[r2SCAN] VRu₃Ge₂ in P4/nmm: incompressibility = 246 GPa